First-principles data

B substituting for Si at the (131) twin boundary in C54 TiSi2, 1.37 solute atoms per nm², with a the shortest axis and c the longest; r2SCAN; minimum B-Si distance 2.05 Å; minimum B-Ti distance 2.40 Å; q<sub>Bader</sub>(B solute) -1.67 e; change in grain boundary normal expansion with respect to the clean boundary -0.07 Å